Simulation summary

NiCo₃Si₈ (No. 47) by GGA-PBE → unit-cell edge length a 3.794 Å, cell parameter along the b axis 5.382 Å, unit-cell parameter c 7.578 Å
titanium orthosilicate(100) (No. 65), 6.2 Å thick film by GGA-PBEsol → mean distance to the closest neighbouring atom 1.754 Å, film thickness (nucleus to nucleus) 5.905 Å, minimum nearest-neighbour distance 1.652 Å
MoWTe₄, 2D sheet by HSE → electron affinity χ 3.57 eV
BiBa₂SbO₄Cl₂ (No. 38), neutral Bi on the Ba site (Bi_Ba) (site 2 of 2), supercell size: 30 atoms by r²SCAN → net magnetic moment of the simulation cell (spin only) 1 μ_B, largest local spin magnetic moment μ_spin 0.316 μ_B
Ta₃SbO₁₀ (No. 6), N substitutional on O (N_O) (site 1 of 10), N doping level: 5% by GGA-PBE → net magnetic moment of the simulation cell (spin only) 1 μ_B
In₂TeSe (No. 8), 2D sheet, 2-layer by HSE06@PBE (remark: doubtful) → ionisation energy 5.51 eV
SnTaSe₄ (No. 10), 2D sheet, number of layers: 1 by r²SCAN → density of states within about 0.2 eV of the Fermi energy 0.396 states/eV per atom
Sn2GeSi5 (Pmm2), neutral H interstitial, 32-atom cell, from the pure elements by MACE-MPA-0 (machine-learned potential) → ΔEf 0.67 eV